DFT results

low-density a-InGaZnO₄ (ρ = 4.75 g/cm³), In atom (bonded to 4 O at 2.04 to 2.14 Å), quenched sample no. 4, free of defects / DFT-r2SCAN (remark: such values missed their lab check, which had only other elements; a learned potential made the glass) / ¹¹⁵In NMR quadrupolar coupling parameter C_Q 194 MHz / EFG asymmetry parameter η 0.38